DFT results

[GGA-PBE] scandium yttrium aluminum nitride (ScYAl2N4) (P4mm): hole conductivity effective mass (directional harmonic mean) = 0.356 m0
[PBEsol+D3] K3AuO (Pm-3m), -1% biaxial strain in the (001) plane (remark: doubtful): hole conductivity effective mass (directional harmonic mean) = 1.775 m0
[r²SCAN] AlB2N2P (P3m1) (remark: doubtful): hole conductivity effective mass (directional harmonic mean) = 0.367 m0
[GGA-PBEsol] CaCP2 (R-3m): hole conductivity effective mass (directional harmonic mean) = 0.208 m0, C11 = 36.09 GPa, C12 = 27.83 GPa, C13 = 29.49 GPa, C33 = 67.71 GPa
[DFT-LDA] α-KHF2 (remark: doubtful): hole conductivity effective mass (directional harmonic mean) = 4.382 m0
[AM05] TiNiGe half-Heusler, P = 3 GPa: hole conductivity effective mass (directional harmonic mean) = 0.883 m0
[GGA-PBE] Cd2STe (P-4m2): hole conductivity effective mass (directional harmonic mean) = 0.179 m0
[GLLB-SC] alpha-BeSO4, +2.4% (001) biaxial strain, out-of-plane dimension fixed (remark: doubtful): hole conductivity effective mass (directional harmonic mean) = 6.386 m0